Relaxed structures from a DFT study of these cases, among others:
- the reaction 1/2 O2(g) → O(surface) on initially bare 4H-SiC(11-20), after adsorbing 0.9 O per nm²
- the reaction O(g) → O(surface) on initially bare 4H-SiC(11-20), after adsorbing 0.9 O per nm²
- the reaction H2O(g) → O(surface) + H2(g) on initially bare 4H-SiC(11-20), after adsorbing 0.9 O per nm²
- the removal of one surface atom as Si(g) on initially bare 4H-SiC(11-20), after adsorbing 0.9 O per nm²
- the removal of one surface atom as SiO(g) on initially bare 4H-SiC(11-20), after adsorbing 0.9 O per nm²
- the removal of one surface atom as Si(g) on bare 4H-SiC(11-20)
- the reaction 1/2 O2(g) → O(surface) on initially bare 4H-SiC(11-20), after adsorbing 3.7 O per nm²
- the reaction O(g) → O(surface) on initially bare 4H-SiC(11-20), after adsorbing 3.7 O per nm²

They can include metastable forms and reference structures, such as a clean host or a free molecule. Learned potentials proposed many of the starting structures, and made any amorphous part.

The surface at one coverage (C56OSi56), relaxed in r2SCAN+rVV10 with the first 48 atoms held:
113
Lattice="10.6518 0 0 0 10.0683 0 0 0 29" pbc="T T F"
C 5.323 3.176 2
C 10.648 3.176 2
C 0.009 8.21 2
C 5.334 8.21 2
C 3.58 0.685 2.093
C 8.906 0.686 2.093
C 1.751 5.72 2.093
C 7.077 5.72 2.093
Si 0.177 4.915 2.233
Si 5.503 4.915 2.233
Si 5.154 9.95 2.233
Si 10.48 9.95 2.233
Si 3.742 2.418 2.278
Si 9.068 2.418 2.278
Si 1.589 7.452 2.278
Si 6.915 7.453 2.278
Si 2.654 0.008 3.533
Si 7.98 0.009 3.532
C 0.896 0.635 3.545
C 6.222 0.635 3.545
Si 0.884 2.519 3.497
Si 6.21 2.519 3.497
Si 2.677 5.043 3.533
Si 8.003 5.043 3.533
C 4.435 5.669 3.545
C 9.761 5.669 3.545
Si 4.447 7.553 3.497
Si 9.773 7.553 3.497
C 2.646 3.164 3.559
C 7.971 3.164 3.558
C 2.685 8.198 3.559
C 8.011 8.198 3.559
C 3.536 0.614 5.109
C 8.862 0.615 5.109
Si 3.553 2.506 5.117
Si 8.879 2.507 5.117
C 0.009 3.133 5.095
C 5.335 3.133 5.095
Si 0.018 5.021 5.114
Si 5.344 5.021 5.114
C 1.795 5.648 5.109
C 7.121 5.649 5.109
Si 1.778 7.54 5.117
Si 7.104 7.542 5.118
C 5.322 8.167 5.095
C 10.648 8.167 5.095
Si 5.313 10.055 5.114
Si 10.639 10.055 5.114
C 0.892 0.617 6.637
C 6.219 0.615 6.647
Si 0.889 2.509 6.644
Si 6.217 2.513 6.647
C 2.665 3.147 6.639
Si 2.671 5.036 6.636
Si 7.995 5.029 6.643
C 4.448 5.652 6.648
C 9.771 5.654 6.628
Si 9.769 7.546 6.628
C 7.986 8.178 6.648
Si 2.665 10.055 6.641
Si 7.994 -0.001 6.65
C 7.992 3.143 6.651
Si 4.428 7.551 6.65
C 2.651 8.171 6.676
Si 0.013 5.007 8.15
Si 10.649 0.018 8.179
C 3.563 0.61 8.159
C 8.875 0.621 8.184
Si 3.571 2.491 8.152
Si 8.89 2.508 8.187
C 0.018 3.131 8.19
C 5.349 3.13 8.201
Si 5.349 5.019 8.179
C 7.122 5.643 8.185
C 1.787 5.655 8.169
Si 7.051 7.54 8.16
C 5.276 8.165 8.211
C 10.642 8.194 8.181
Si 5.333 10.053 8.183
Si 1.764 7.551 8.257
Si 2.699 4.987 9.645
Si 9.643 7.498 9.591
Si 2.677 0.038 9.723
C 0.914 0.645 9.716
C 2.666 3.138 9.687
C 9.78 5.659 9.659
C 7.951 8.213 9.692
Si 8.04 0.024 9.782
C 6.267 0.635 9.766
Si 6.237 2.517 9.809
Si 0.876 2.566 9.823
C 8.004 3.14 9.764
Si 8.033 5.02 9.756
C 4.413 5.676 9.757
Si 4.376 7.568 9.837
C 2.601 8.221 9.85
Si 3.761 2.434 10.988
O 1.839 5.416 10.958
Si 6.889 7.452 10.988
Si 9.142 2.449 11.086
Si 5.513 4.922 11.051
Si 0.206 5.173 11.14
Si 5.176 9.959 11.058
C 3.615 0.709 11.159
C 9.047 0.676 11.216
C 7.089 5.728 11.177
C 10.417 8.02 11.181
Si 0.044 9.961 11.186
C 5.335 3.19 11.291
C 0.018 3.343 11.313
C 5.32 8.216 11.306
Si 1.746 8.264 11.693
C 0.277 7.014 11.897

The surface at one coverage (C56O4Si56), relaxed in r2SCAN+rVV10 with the first 48 atoms held:
116
Lattice="10.6518 0 0 0 10.0683 0 0 0 29" pbc="T T F"
C 5.323 3.176 2
C 10.648 3.176 2
C 0.009 8.21 2
C 5.334 8.21 2
C 3.58 0.685 2.093
C 8.906 0.686 2.093
C 1.751 5.72 2.093
C 7.077 5.72 2.093
Si 0.177 4.915 2.233
Si 5.503 4.915 2.233
Si 5.154 9.95 2.233
Si 10.48 9.95 2.233
Si 3.742 2.418 2.278
Si 9.068 2.418 2.278
Si 1.589 7.452 2.278
Si 6.915 7.453 2.278
Si 2.654 0.008 3.533
Si 7.98 0.009 3.532
C 0.896 0.635 3.545
C 6.222 0.635 3.545
Si 0.884 2.519 3.497
Si 6.21 2.519 3.497
Si 2.677 5.043 3.533
Si 8.003 5.043 3.533
C 4.435 5.669 3.545
C 9.761 5.669 3.545
Si 4.447 7.553 3.497
Si 9.773 7.553 3.497
C 2.646 3.164 3.559
C 7.971 3.164 3.558
C 2.685 8.198 3.559
C 8.011 8.198 3.559
C 3.536 0.614 5.109
C 8.862 0.615 5.109
Si 3.553 2.506 5.117
Si 8.879 2.507 5.117
C 0.009 3.133 5.095
C 5.335 3.133 5.095
Si 0.018 5.021 5.114
Si 5.344 5.021 5.114
C 1.795 5.648 5.109
C 7.121 5.649 5.109
Si 1.778 7.54 5.117
Si 7.104 7.542 5.118
C 5.322 8.167 5.095
C 10.648 8.167 5.095
Si 5.313 10.055 5.114
Si 10.639 10.055 5.114
C 0.907 0.628 6.616
C 6.232 0.628 6.616
C 4.439 5.64 6.644
C 9.765 5.641 6.644
Si 4.444 7.531 6.622
Si 9.77 7.531 6.622
Si 2.668 10.051 6.62
Si 7.995 10.052 6.62
Si 0.882 2.522 6.657
Si 6.208 2.522 6.656
C 2.659 3.15 6.663
C 7.985 3.151 6.663
Si 2.658 5.034 6.662
Si 7.984 5.034 6.662
C 2.667 8.161 6.672
C 7.993 8.161 6.672
C 3.591 0.639 8.113
C 8.917 0.639 8.113
C 0.016 8.17 8.117
C 5.342 8.17 8.117
Si 0.03 10.056 8.125
Si 5.356 10.056 8.125
Si 3.561 2.517 8.193
Si 8.886 2.517 8.193
C 0.009 3.129 8.228
C 5.335 3.129 8.228
Si 5.304 5.021 8.205
Si 10.63 5.021 8.205
C 1.769 5.622 8.227
C 7.095 5.622 8.227
Si 1.773 7.522 8.247
Si 7.099 7.522 8.247
Si 2.697 0.011 9.578
Si 8.023 0.011 9.578
C 0.91 0.567 9.7
C 6.236 0.567 9.7
C 4.389 5.696 9.74
C 9.715 5.696 9.74
Si 4.462 7.632 9.685
Si 9.788 7.632 9.685
C 2.675 8.229 9.743
C 8.001 8.229 9.743
C 2.648 3.051 9.828
C 7.974 3.052 9.828
Si 2.61 4.99 9.793
Si 7.936 4.99 9.793
Si 0.845 2.471 9.855
Si 6.171 2.471 9.855
O 1.582 5.41 11.041
O 6.908 5.41 11.041
Si 0.033 9.522 10.952
Si 5.359 9.522 10.952
Si 3.741 2.208 11.148
Si 9.067 2.208 11.148
C 3.651 0.303 11.244
C 8.977 0.303 11.244
Si 5.297 5.011 11.235
Si 10.623 5.011 11.235
C 5.232 3.151 11.324
C 10.558 3.151 11.324
Si 2.654 8.658 11.62
Si 7.98 8.659 11.619
O 1.141 9.062 12.128
O 6.466 9.062 12.128
C 4.376 6.291 12.351
C 9.702 6.291 12.351
C 3.64 7.287 12.424
C 8.966 7.287 12.424

The surface at one coverage (C56O8Si56), relaxed in r2SCAN+rVV10 with the first 48 atoms held:
120
Lattice="10.6518 0 0 0 10.0683 0 0 0 29" pbc="T T F"
C 5.323 3.176 2
C 10.648 3.176 2
C 0.009 8.21 2
C 5.334 8.21 2
C 3.58 0.685 2.093
C 8.906 0.686 2.093
C 1.751 5.72 2.093
C 7.077 5.72 2.093
Si 0.177 4.915 2.233
Si 5.503 4.915 2.233
Si 5.154 9.95 2.233
Si 10.48 9.95 2.233
Si 3.742 2.418 2.278
Si 9.068 2.418 2.278
Si 1.589 7.452 2.278
Si 6.915 7.453 2.278
Si 2.654 0.008 3.533
Si 7.98 0.009 3.532
C 0.896 0.635 3.545
C 6.222 0.635 3.545
Si 0.884 2.519 3.497
Si 6.21 2.519 3.497
Si 2.677 5.043 3.533
Si 8.003 5.043 3.533
C 4.435 5.669 3.545
C 9.761 5.669 3.545
Si 4.447 7.553 3.497
Si 9.773 7.553 3.497
C 2.646 3.164 3.559
C 7.971 3.164 3.558
C 2.685 8.198 3.559
C 8.011 8.198 3.559
C 3.536 0.614 5.109
C 8.862 0.615 5.109
Si 3.553 2.506 5.117
Si 8.879 2.507 5.117
C 0.009 3.133 5.095
C 5.335 3.133 5.095
Si 0.018 5.021 5.114
Si 5.344 5.021 5.114
C 1.795 5.648 5.109
C 7.121 5.649 5.109
Si 1.778 7.54 5.117
Si 7.104 7.542 5.118
C 5.322 8.167 5.095
C 10.648 8.167 5.095
Si 5.313 10.055 5.114
Si 10.639 10.055 5.114
Si 0.895 2.509 6.646
Si 6.233 2.499 6.623
Si 2.663 5.017 6.618
Si 7.966 5.013 6.642
C 4.428 5.645 6.636
C 9.731 5.646 6.621
Si 4.43 7.542 6.623
Si 9.748 7.545 6.609
C 2.663 8.192 6.635
C 7.983 8.188 6.636
Si 2.675 0.006 6.661
Si 8.001 0.007 6.668
C 0.896 0.616 6.66
C 6.214 0.6 6.681
C 2.674 3.131 6.661
C 8.015 3.127 6.671
C 1.689 5.688 8.049
C 5.353 3.114 8.15
Si 10.621 5.004 8.14
C 7.045 5.673 8.148
Si 1.733 7.548 8.127
Si 7.055 7.54 8.143
C 10.619 8.187 8.148
Si 0.015 0.01 8.215
C 3.571 0.631 8.239
C 8.904 0.643 8.233
Si 3.58 2.537 8.226
C 0.075 3.119 8.218
Si 5.293 4.996 8.187
C 5.277 8.143 8.184
Si 8.926 2.551 8.296
Si 5.338 10.041 8.264
Si 6.393 2.493 9.567
Si 2.418 5.165 9.619
Si 9.664 7.457 9.577
C 8.002 3.241 9.748
Si 7.939 5.075 9.678
C 4.263 5.534 9.704
C 9.751 5.613 9.682
Si 4.366 7.391 9.672
C 2.633 8.105 9.691
C 7.942 8.159 9.669
Si 2.738 9.987 9.743
Si 8.05 10.03 9.745
C 0.957 0.605 9.82
C 6.277 0.636 9.84
Si 1.013 2.521 9.786
C 2.739 3.271 9.775
O 5.496 3.16 10.843
Si 4.027 4.106 10.935
O 5.277 7.906 10.923
O 10.605 8.096 10.859
O 0.246 3.236 11.032
Si 0.001 4.859 11.207
C 1.616 5.72 11.205
C 7.194 5.814 11.229
Si 1.624 7.516 11.172
Si 6.905 7.566 11.158
Si 0.172 9.813 11.3
C 3.732 0.114 11.406
C 9.053 0.168 11.433
Si 5.586 0.215 11.608
C 2.74 9.724 12.111
C 8.079 9.712 12.133
Si 7.986 4.646 12.189
C 1.599 9.097 12.311
C 6.931 9.104 12.3
Si 5.678 3.039 12.523
O 9.565 4.769 12.499
O 4.297 3.933 12.601
O 5.713 1.464 12.735
O 7.08 3.638 13.098

The surface at one coverage (C56O8Si56), relaxed in r2SCAN+rVV10 with the first 48 atoms held:
120
Lattice="10.6518 0 0 0 10.0683 0 0 0 29" pbc="T T F"
C 5.323 3.176 2
C 10.648 3.176 2
C 0.009 8.21 2
C 5.334 8.21 2
C 3.58 0.685 2.093
C 8.906 0.686 2.093
C 1.751 5.72 2.093
C 7.077 5.72 2.093
Si 0.177 4.915 2.233
Si 5.503 4.915 2.233
Si 5.154 9.95 2.233
Si 10.48 9.95 2.233
Si 3.742 2.418 2.278
Si 9.068 2.418 2.278
Si 1.589 7.452 2.278
Si 6.915 7.453 2.278
Si 2.654 0.008 3.533
Si 7.98 0.009 3.532
C 0.896 0.635 3.545
C 6.222 0.635 3.545
Si 0.884 2.519 3.497
Si 6.21 2.519 3.497
Si 2.677 5.043 3.533
Si 8.003 5.043 3.533
C 4.435 5.669 3.545
C 9.761 5.669 3.545
Si 4.447 7.553 3.497
Si 9.773 7.553 3.497
C 2.646 3.164 3.559
C 7.971 3.164 3.558
C 2.685 8.198 3.559
C 8.011 8.198 3.559
C 3.536 0.614 5.109
C 8.862 0.615 5.109
Si 3.553 2.506 5.117
Si 8.879 2.507 5.117
C 0.009 3.133 5.095
C 5.335 3.133 5.095
Si 0.018 5.021 5.114
Si 5.344 5.021 5.114
C 1.795 5.648 5.109
C 7.121 5.649 5.109
Si 1.778 7.54 5.117
Si 7.104 7.542 5.118
C 5.322 8.167 5.095
C 10.648 8.167 5.095
Si 5.313 10.055 5.114
Si 10.639 10.055 5.114
C 0.888 0.61 6.629
C 6.239 0.62 6.644
Si 0.889 2.506 6.611
Si 6.222 2.518 6.634
C 2.663 3.144 6.639
C 4.436 5.648 6.645
Si 4.452 7.542 6.644
Si 9.767 7.535 6.643
C 2.674 8.164 6.645
Si 2.665 10.048 6.619
C 7.992 3.146 6.651
Si 2.654 5.031 6.662
Si 7.989 5.038 6.654
C 9.766 5.644 6.662
C 7.993 8.182 6.663
Si 8.007 10.066 6.664
C 3.597 0.616 8.091
Si 3.578 2.494 8.148
C 0.015 3.127 8.144
C 8.881 0.624 8.239
Si 8.88 2.514 8.188
C 5.343 3.15 8.185
Si 10.636 5.013 8.228
Si 5.311 5.061 8.203
C 1.752 5.644 8.215
C 7.104 5.667 8.187
Si 1.769 7.54 8.18
Si 7.121 7.557 8.221
C 10.65 8.149 8.171
C 5.305 8.159 8.211
Si 0.013 10.031 8.168
Si 5.339 10.038 8.155
Si 2.792 0.007 9.646
C 1.023 0.6 9.63
Si 0.972 2.45 9.59
Si 6.224 2.496 9.694
C 2.702 3.098 9.704
C 7.958 3.168 9.745
C 4.347 5.661 9.746
C 2.572 8.223 9.738
Si 8.004 0.019 9.818
C 6.199 0.593 9.834
Si 2.585 4.993 9.773
Si 7.937 5.085 9.78
C 9.745 5.577 9.822
Si 9.912 7.464 9.801
Si 4.338 7.577 9.822
C 8.142 8.219 9.829
O 0.015 2.936 10.846
C 5.205 9.957 10.757
C 3.968 0.616 10.933
C 0.525 9.991 10.919
O 5.301 3.238 10.994
Si 6.872 7.557 10.998
Si 1.183 8.259 11.042
C 5.36 8.537 11.033
Si 3.704 2.366 11.128
C 6.92 5.801 11.144
Si 9.014 2.68 11.204
Si 5.306 5.073 11.215
C 10.015 0.343 11.329
C 8.81 0.861 11.331
C 1.688 5.19 11.391
Si 10.39 4.895 11.501
O 9.148 3.944 12.217
O 4.384 5.176 12.543
O 3.129 2.942 12.564
O 1.584 7.882 12.607
Si 2.871 4.559 12.681
O 10.326 6.032 12.76
Si 1.269 6.308 12.817
O 2.146 5.409 13.906

The surface at one coverage (C56O16Si56), relaxed in r2SCAN+rVV10 with the first 48 atoms held:
128
Lattice="10.6518 0 0 0 10.0683 0 0 0 29" pbc="T T F"
C 5.323 3.176 2
C 10.648 3.176 2
C 0.009 8.21 2
C 5.334 8.21 2
C 3.58 0.685 2.093
C 8.906 0.686 2.093
C 1.751 5.72 2.093
C 7.077 5.72 2.093
Si 0.177 4.915 2.233
Si 5.503 4.915 2.233
Si 5.154 9.95 2.233
Si 10.48 9.95 2.233
Si 3.742 2.418 2.278
Si 9.068 2.418 2.278
Si 1.589 7.452 2.278
Si 6.915 7.453 2.278
Si 2.654 0.008 3.533
Si 7.98 0.009 3.532
C 0.896 0.635 3.545
C 6.222 0.635 3.545
Si 0.884 2.519 3.497
Si 6.21 2.519 3.497
Si 2.677 5.043 3.533
Si 8.003 5.043 3.533
C 4.435 5.669 3.545
C 9.761 5.669 3.545
Si 4.447 7.553 3.497
Si 9.773 7.553 3.497
C 2.646 3.164 3.559
C 7.971 3.164 3.558
C 2.685 8.198 3.559
C 8.011 8.198 3.559
C 3.536 0.614 5.109
C 8.862 0.615 5.109
Si 3.553 2.506 5.117
Si 8.879 2.507 5.117
C 0.009 3.133 5.095
C 5.335 3.133 5.095
Si 0.018 5.021 5.114
Si 5.344 5.021 5.114
C 1.795 5.648 5.109
C 7.121 5.649 5.109
Si 1.778 7.54 5.117
Si 7.104 7.542 5.118
C 5.322 8.167 5.095
C 10.648 8.167 5.095
Si 5.313 10.055 5.114
Si 10.639 10.055 5.114
Si 0.912 2.49 6.557
Si 6.238 2.49 6.557
C 2.672 3.143 6.64
C 7.998 3.144 6.64
C 4.447 5.67 6.637
C 9.773 5.67 6.638
C 0.889 0.591 6.666
C 6.215 0.591 6.666
Si 2.675 5.039 6.658
Si 8.001 5.039 6.658
Si 4.434 7.549 6.657
Si 9.761 7.549 6.657
C 2.648 8.172 6.696
C 7.975 8.173 6.696
Si 2.666 10.054 6.651
Si 7.992 10.055 6.65
C 0.014 3.176 7.974
C 5.34 3.176 7.974
C 3.576 0.632 8.168
C 8.902 0.632 8.168
Si 3.614 2.521 8.167
Si 8.94 2.521 8.167
Si 0.029 5.028 8.154
Si 5.355 5.028 8.154
C 1.806 5.668 8.237
C 7.132 5.669 8.237
Si 5.311 10.026 8.24
Si 10.636 10.026 8.24
Si 1.753 7.566 8.287
Si 7.079 7.566 8.287
C 5.268 8.126 8.263
C 10.594 8.126 8.263
Si 0.98 2.584 9.372
Si 6.306 2.584 9.372
Si 2.744 0.102 9.722
Si 8.07 0.102 9.722
C 0.915 0.734 9.699
C 6.241 0.734 9.699
C 2.724 3.125 9.689
C 8.05 3.126 9.689
Si 2.698 4.955 9.726
Si 8.024 4.955 9.726
C 4.493 5.464 9.768
C 9.819 5.464 9.768
Si 4.374 7.422 9.82
Si 9.7 7.422 9.82
C 2.622 8.275 9.907
C 7.948 8.275 9.907
C 0.272 3.312 10.816
C 5.598 3.312 10.816
C 4.965 4.528 10.936
C 10.291 4.528 10.936
O 3.428 0.871 11.04
O 8.754 0.871 11.04
O 2.099 5.512 11.147
O 7.425 5.512 11.147
O 5.24 7.918 11.091
O 10.566 7.918 11.091
C 0.831 0.928 11.199
C 6.157 0.928 11.199
Si 1.434 8.35 11.443
Si 6.76 8.35 11.443
Si 2.848 2.375 11.493
Si 8.174 2.375 11.493
C 0.944 2.245 11.743
C 6.269 2.246 11.743
O 1.208 9.947 11.959
O 6.533 9.947 11.959
O 3.684 3.11 12.706
O 9.01 3.11 12.706
Si 4.514 4.578 12.718
Si 9.84 4.579 12.719
Si 1.936 5.847 12.736
Si 7.262 5.847 12.736
O 1.812 7.479 12.752
O 7.138 7.479 12.752
O 0.648 5.049 13.375
O 5.974 5.049 13.374
O 3.375 5.523 13.414
O 8.701 5.523 13.414

The surface at one coverage (C56O24Si56), relaxed in r2SCAN+rVV10 with the first 48 atoms held:
136
Lattice="10.6518 0 0 0 10.0683 0 0 0 29" pbc="T T F"
C 5.323 3.176 2
C 10.648 3.176 2
C 0.009 8.21 2
C 5.334 8.21 2
C 3.58 0.685 2.093
C 8.906 0.686 2.093
C 1.751 5.72 2.093
C 7.077 5.72 2.093
Si 0.177 4.915 2.233
Si 5.503 4.915 2.233
Si 5.154 9.95 2.233
Si 10.48 9.95 2.233
Si 3.742 2.418 2.278
Si 9.068 2.418 2.278
Si 1.589 7.452 2.278
Si 6.915 7.453 2.278
Si 2.654 0.008 3.533
Si 7.98 0.009 3.532
C 0.896 0.635 3.545
C 6.222 0.635 3.545
Si 0.884 2.519 3.497
Si 6.21 2.519 3.497
Si 2.677 5.043 3.533
Si 8.003 5.043 3.533
C 4.435 5.669 3.545
C 9.761 5.669 3.545
Si 4.447 7.553 3.497
Si 9.773 7.553 3.497
C 2.646 3.164 3.559
C 7.971 3.164 3.558
C 2.685 8.198 3.559
C 8.011 8.198 3.559
C 3.536 0.614 5.109
C 8.862 0.615 5.109
Si 3.553 2.506 5.117
Si 8.879 2.507 5.117
C 0.009 3.133 5.095
C 5.335 3.133 5.095
Si 0.018 5.021 5.114
Si 5.344 5.021 5.114
C 1.795 5.648 5.109
C 7.121 5.649 5.109
Si 1.778 7.54 5.117
Si 7.104 7.542 5.118
C 5.322 8.167 5.095
C 10.648 8.167 5.095
Si 5.313 10.055 5.114
Si 10.639 10.055 5.114
Si 2.635 0.001 6.621
C 6.234 0.615 6.633
Si 6.206 2.505 6.624
Si 2.67 5.019 6.607
Si 7.997 5.016 6.64
C 4.44 5.66 6.621
C 9.767 5.65 6.641
Si 4.444 7.548 6.621
Si 9.786 7.55 6.644
C 2.671 8.185 6.641
C 0.856 0.603 6.71
Si 0.867 2.497 6.656
C 2.641 3.139 6.663
C 7.987 3.126 6.682
C 8.009 8.173 6.653
Si 8.014 10.059 6.662
C 3.543 0.652 8.095
C 5.278 3.156 8.114
Si 5.332 5.021 8.139
C 1.781 5.646 8.085
Si 5.293 10.067 8.126
Si 3.502 2.544 8.246
C 10.632 3.117 8.192
Si 0.02 4.999 8.153
C 7.116 5.624 8.174
Si 1.804 7.535 8.184
Si 7.126 7.528 8.188
C 0.02 8.157 8.205
C 5.338 8.168 8.154
C 8.859 0.594 8.264
Si 8.853 2.484 8.271
Si 0.007 10.037 8.34
Si 2.626 5.086 9.627
Si 2.838 10.031 9.615
C 6.07 0.66 9.702
Si 6.092 2.623 9.663
Si 7.992 4.973 9.708
C 4.431 5.601 9.674
C 9.793 5.574 9.709
Si 4.488 7.48 9.687
Si 9.81 7.489 9.736
C 2.741 8.193 9.735
Si 7.861 10.014 9.73
Si 0.819 2.642 9.8
C 7.91 3.093 9.843
C 8.036 8.162 9.761
C 1.06 0.735 9.939
C 2.606 3.232 9.864
O 1.777 5.95 10.681
O 3.91 0.398 10.797
C 5.279 0.271 10.935
C 4.921 4.956 10.935
O 7.308 5.775 10.939
O 5.543 7.801 10.88
O 0.132 7.955 10.942
C 5.374 3.685 11.029
C 10.273 4.975 11.002
O 8.449 0.586 11.095
C 10.542 3.607 11.156
Si 7.092 7.385 11.16
Si 1.715 7.558 11.215
C 1.39 0.534 11.411
Si 8.071 2.114 11.499
Si 2.926 2.896 11.761
O 4.787 5.722 12.045
O 10.197 5.781 12.031
O 1.612 9.554 12.009
O 5.729 10.011 11.984
O 1.741 1.687 12.053
O 6.681 2.237 12.355
C 5.521 3.052 12.376
O 4.308 2.29 12.478
C 10.184 3.171 12.49
O 9.314 2.217 12.603
O 2.46 4.235 12.569
O 2.313 7.14 12.672
O 7.595 7.569 12.669
O 8.387 4.891 13.372
Si 2.305 5.673 13.439
O 5.614 3.813 13.515
O 10.523 3.719 13.573
Si 5.099 5.348 13.647
Si 10.033 5.419 13.712
Si 7.808 6.366 13.781
O 3.675 5.636 14.345
O 0.928 5.715 14.272
O 6.281 6.187 14.356
O 9.245 6.694 14.521

The surface at one coverage (C56O32Si56), relaxed in r2SCAN+rVV10 with the first 48 atoms held:
144
Lattice="10.6518 0 0 0 10.0683 0 0 0 29" pbc="T T F"
C 5.323 3.176 2
C 10.648 3.176 2
C 0.009 8.21 2
C 5.334 8.21 2
C 3.58 0.685 2.093
C 8.906 0.686 2.093
C 1.751 5.72 2.093
C 7.077 5.72 2.093
Si 0.177 4.915 2.233
Si 5.503 4.915 2.233
Si 5.154 9.95 2.233
Si 10.48 9.95 2.233
Si 3.742 2.418 2.278
Si 9.068 2.418 2.278
Si 1.589 7.452 2.278
Si 6.915 7.453 2.278
Si 2.654 0.008 3.533
Si 7.98 0.009 3.532
C 0.896 0.635 3.545
C 6.222 0.635 3.545
Si 0.884 2.519 3.497
Si 6.21 2.519 3.497
Si 2.677 5.043 3.533
Si 8.003 5.043 3.533
C 4.435 5.669 3.545
C 9.761 5.669 3.545
Si 4.447 7.553 3.497
Si 9.773 7.553 3.497
C 2.646 3.164 3.559
C 7.971 3.164 3.558
C 2.685 8.198 3.559
C 8.011 8.198 3.559
C 3.536 0.614 5.109
C 8.862 0.615 5.109
Si 3.553 2.506 5.117
Si 8.879 2.507 5.117
C 0.009 3.133 5.095
C 5.335 3.133 5.095
Si 0.018 5.021 5.114
Si 5.344 5.021 5.114
C 1.795 5.648 5.109
C 7.121 5.649 5.109
Si 1.778 7.54 5.117
Si 7.104 7.542 5.118
C 5.322 8.167 5.095
C 10.648 8.167 5.095
Si 5.313 10.055 5.114
Si 10.639 10.055 5.114
C 2.673 3.117 6.642
C 7.998 3.118 6.643
Si 2.681 4.995 6.601
Si 7.995 4.996 6.602
Si 4.433 7.54 6.622
Si 9.763 7.545 6.607
C 2.671 8.193 6.642
C 7.993 8.195 6.635
Si 2.663 0.014 6.669
Si 7.986 0.018 6.666
C 0.881 0.629 6.659
C 6.197 0.616 6.674
Si 0.889 2.518 6.668
Si 6.207 2.517 6.665
C 4.441 5.645 6.65
C 9.77 5.645 6.657
C 1.796 5.659 8.09
C 7.066 5.664 8.071
Si 1.758 7.517 8.117
Si 7.06 7.518 8.096
C 0.012 8.225 8.112
Si 5.308 0.025 8.237
Si 10.651 0.048 8.212
C 8.843 0.608 8.25
C 5.315 3.114 8.227
Si 0.062 4.971 8.171
Si 5.334 4.985 8.193
C 5.303 8.18 8.175
C 3.509 0.592 8.264
Si 3.522 2.525 8.272
Si 8.855 2.535 8.276
C 0.005 3.104 8.258
Si 2.713 4.972 9.541
Si 8.027 4.981 9.475
C 9.744 5.721 9.596
Si 9.765 7.581 9.553
C 2.638 3.212 9.693
C 7.964 3.226 9.696
Si 4.462 7.5 9.686
C 7.936 8.126 9.678
Si 7.952 0.001 9.8
Si 0.972 2.561 9.849
Si 6.279 2.599 9.806
C 4.469 5.634 9.791
C 2.609 8.081 9.751
Si 2.644 10.04 9.832
C 0.878 0.622 9.864
C 6.19 0.65 9.866
O 1.938 5.983 10.733
O 7.393 6.007 10.713
C 7.562 7.292 10.795
C 2.173 7.246 10.856
O 10.422 8.265 10.892
O 9.978 5.555 11.012
O 5.101 8.291 10.971
O 3.614 0.337 11.123
O 8.927 0.332 11.091
O 5.569 3.346 11.119
Si 5.184 9.931 11.239
Si 10.478 9.894 11.189
O 0.361 3.155 11.291
Si 4.868 4.763 11.442
O 7.424 7.737 11.986
Si 10.398 4.423 12.065
O 2.09 7.647 12.084
O 3.508 4.563 12.388
O 5.662 5.73 12.501
O 5.822 0.046 12.714
O 0.388 10.037 12.697
O 9.169 3.831 12.979
O 0.662 5.33 13.084
Si 6.807 6.633 13.15
Si 1.59 6.602 13.37
C 8.089 4.339 13.563
O 8.098 5.72 13.56
C 3.511 4.798 13.725
O 8.885 8.701 13.906
O 7.214 3.689 14.035
O 2.95 6.01 14.035
Si 6.126 9.335 14.132
Si 0.735 9.384 14.12
O 6.211 7.685 14.195
C 8.078 9.555 14.194
O 0.933 7.781 14.262
O 4.194 9.098 14.268
O 2.215 0.017 14.433
O 3.934 4.06 14.549
O 8.464 0.744 14.635
C 3.451 9.974 14.739
C 9.709 1.056 15.107
O 10.51 10.049 15.318
O 10.006 2.173 15.363
O 6.015 0.112 15.579
O 3.825 0.84 15.589
C 5.119 0.829 16.205
O 5.25 1.455 17.192
